r2SCAN predicts that KAlTe2 [P42/m, tetragonal] (+3% biaxial strain in the (001) plane) has an orientationally averaged effective hole mass (harmonic average) of 1.006 mₑ, an elastic strain energy of 3.020 meV/atom and a half-trace of the in-plane stress tensor (compression negative) of 0.325 GPa.

r2SCAN+rVV10 gives BaAl4S7 [C2/c, monoclinic] a calculated bandgap of 3.25 eV.

HSE06 gives Sr3CdO4 [Pm-3m, cubic] an atomic volume of 16.1 Å³/atom.

r2SCAN+rVV10 predicts that C16H14IN3Se2 [P1] has an orientationally averaged effective hole mass (harmonic average) of 3.921 mₑ.

r2SCAN predicts that In3Ga2SbAs4 [Cm, monoclinic] has an atomic volume of 27.3 Å³/atom.

r2SCAN+D4 predicts that As4Te3S3 [Cm, monoclinic] (+1.2% biaxial strain in the (001) plane) has a calculated minimum vertical band gap of 0.999 eV.

BEEF-vdW gives SnSi7C2Ge6 [R3m, rhombohedral] a formation energy of 0.26 eV per atom.

revPBE0 gives C28H24N2O4S4 [P-1, triclinic] (at 1 GPa) a calculated minimum vertical band gap of 2.543 eV.

r2SCAN predicts that Mg2BO3F [R-3c] has a compression modulus of 80 GPa.

PET-MAD-S 1.6 (machine-learned potential) predicts that HgAt2 [I-42d, tetragonal] has a formation energy of -0.43 eV per atom.

PBEsol gives Pb2CdHgSe4 [I-42m] a formation energy of -0.29 eV per atom.

r2SCAN predicts that SnSiMn6Ge4 [P6/mmm, hexagonal] (remark: doubtful: it includes the strain energy of another functional's geometry) has a formation energy of -0.06 eV per atom.

MACE-MPA-0 (machine-learned potential) gives Sr2ZrBiO6 [P21/c, monoclinic] (+1.5% uniaxial strain along [010], other dimensions held) an elastic strain energy of 2.117 meV/atom and a σ_uniaxial (tensile > 0) of 2.942 GPa.

PET-OMat-S (machine-learned potential) predicts that Ta2P3 [C2/m, monoclinic] has an atomic volume of 17.7 Å³/atom.

MACE-MPA-0 (machine-learned potential) gives Ga5Al2P3Sb4 [R3m] an atomic volume of 25.7 Å³/atom.

r2SCAN+rVV10 gives Pt2CuAl4 [I4/mmm] a calculated bandgap of 0.00 eV.

MS1 predicts that InAl2N2Sb [P3m1] (remark: doubtful: it includes the strain energy of another functional's geometry) has a formation energy of -0.15 eV per atom.

r2SCAN gives Cd2Zn2Se3Te [C2, monoclinic] (+0.5% biaxial strain in the (001) plane) an atomic volume of 27.2 Å³/atom.

r2SCAN predicts that tetragonal BaTiO3 has a formation energy of -3.45 eV per atom. Measurements on it find a formation enthalpy of -1659.8 kJ/mol (298 K).

HSE06 predicts that In2Al3AsSb4 [Cm, monoclinic] has a calculated bandgap of 1.21 eV.

r2SCAN predicts that ZrNb2Si2C5 [P3m1, trigonal] (P3m1 order with 30% unlike pairs) has an atomic volume of 13.1 Å³/atom.

r2SCAN gives Ag2CuAl5 [Cmmm] (-1.5% biaxial strain in the (010) plane) a near-Fermi-level density of states (DOS, window half-width ≈ 0.2 eV) of 0.325 states/eV per atom, an elastic strain energy of 5.225 meV/atom and a half-trace of the in-plane stress tensor (compression negative) of -3.546 GPa.

MACE-MPA-0 (machine-learned potential) gives MnCo4Pd4 [I4/mmm, tetragonal] (on the lattice of MnCo4Ni4) a single-crystal elastic constant C44 of 200.7 GPa, a VRH Poisson's ratio of 0.345, a longitudinal sound speed in the polycrystalline material of 7.316 km s⁻¹, an aggregate shear-wave velocity VS of 3.555 km s⁻¹ and a θD^el of 531.8 K.

SCAN predicts that K2ZnCl2Br2 [I4/mmm, tetragonal] has a formation energy of -1.76 eV per atom.

PBEsol gives Sr2Cu2ZrSe5 [C2/m, monoclinic] (-1.5% uniaxial strain along [010]) an atomic volume of 22.4 Å³/atom.

PBEsol predicts that Ca3FeNb2O9 [P-3m1, trigonal] has a lowest optical-branch frequency at the BZ center (negative for an imaginary mode) of -182.3 cm⁻¹.

AM05 gives NbRuCo [P63/mmc, hexagonal] a formation energy of -0.20 eV per atom.

AM05 predicts that Ag5Al4 [P-1, triclinic] (-1.5% uniaxial strain along [001]) has a near-Fermi-level density of states (DOS, window half-width ≈ 0.2 eV) of 0.203 states/eV per atom.

PBEsol gives stannite Cu2ZnSiTe4 [I-42m, tetragonal] an atomic volume of 26.0 Å³/atom.

TM gives TaB3 [R-3m, rhombohedral] a near-Fermi-level density of states (DOS, window half-width ≈ 0.2 eV) of 0.083 states/eV per atom.

WC gives WFe3Si2 [P4/mmm, tetragonal] (at 12 GPa) a calculated bandgap of 0.00 eV.

PET-OMat-S (machine-learned potential) gives MnFePtNi [Pmmm, orthorhombic] (at 4.5 GPa) an atomic volume of 11.7 Å³/atom.